DFT results

* CHf₂Se (R3m, rhombohedral), (112̄0) slab, 10.1 Å slab: HSE work function φ 3.82 eV
* intermetallic BaPtZn₃ (I4mm, tetragonal), (100) slab, 6.6 Å slab: HSEsol+SOC work function φ 3.31 eV
* intermetallic SrRhGa₃ (I4mm, tetragonal), (100) slab, 6.5 Å slab: HSEsol work function φ 3.64 eV
* intermetallic Rh₂Cu₂Zn₃ (R3̄m, rhombohedral), (0001) slab, 12.0 Å slab: r²SCAN+SOC work function φ 4.64 eV
* BaPd2GaSb (P4/nmm), (100) surface, 4.6 Å film: v2-sregTM work function φ 3.19 eV
* intermetallic MgTi₅ (P6̄m2, hexagonal), (112̄0) slab, 8.8 Å slab: SG4 work function φ 3.30 eV
* intermetallic NbCo (Pnma, orthorhombic), (001) slab, 10.0 Å slab: r²SCAN work function φ 4.04 eV
* intermetallic La₂Cu₃Al (P6₃/mmc, hexagonal), (101̄0) slab, 14.4 Å slab: HSE work function φ 2.21 eV
* SrGa5 (P6/mmm), (11-20) surface, 11.4 Å film: GGA-PBEsol work function φ 3.41 eV
* Hf3IrAl3Si2 (P-62m), (10-10) surface, 5.7 Å film: optB88-vdW work function φ 3.82 eV
* hafnium manganese phosphide (HfMn₂P₂) (I4/mmm, tetragonal), (100) slab, 7.6 Å slab: r²SCAN (remark: doubtful) work function φ 4.38 eV
* intermetallic PdIn, (001) surface slab, thickness t ≈ 10 Å: HSE work function φ 4.30 eV
* intermetallic Nb₇Mo (I4/mmm, tetragonal), (100) slab, 6.9 Å slab: r²SCAN work function φ 4.66 eV
* iron nickel arsenide (Fe₂NiAs) (I4̄, tetragonal), (100) slab, 9.1 Å slab: HSE (remark: doubtful) work function φ 4.20 eV
* intermetallic Ca₂Ir₂In (P4/mbm, tetragonal), (100) slab, 10.3 Å slab: DFT-LDA work function φ 2.46 eV
* ordered ScTe₀.₅S₀.₅ (R3m, rhombohedral), (112̄0) slab, 3.8 Å slab: WC work function φ 3.67 eV
* calcium iridium germanide (Ca₃Ir₂Ge₄) (C2/m, monoclinic), (010) slab, 8.6 Å slab: vdW-DF3-opt2 work function φ 4.17 eV
* intermetallic CoCu₃Al (I4mm, tetragonal), (110) slab, 3.8 Å slab: HSE work function φ 4.52 eV
* HfZrCSi, (110) film, about 12 Å thick (on the ordered crystal's own axes), with Ge for the outermost Si: GGA-PBEsol work function φ 4.65 eV
* C₂P₂TiV₃ (P3m1, trigonal), (112̄0) slab, 6.1 Å slab: DFT-LDA work function φ 4.75 eV
* intermetallic ZrPd₂Cu (Pmmn, orthorhombic), (100) slab, 4.6 Å slab: rev-vdW-DF2 work function φ 4.72 eV
* Ti3CoPd2 (P4/mmm), (101) surface, 10.8 Å film: GGA-PBEsol work function φ 3.87 eV
* Ni4Si (I4/m), (110) surface, 15.3 Å film: HSE work function φ 4.32 eV
* intermetallic Pt₄AgZn₅ (P4/mmm, tetragonal), (101) slab, 8.4 Å slab: r²SCAN+SOC work function φ 4.46 eV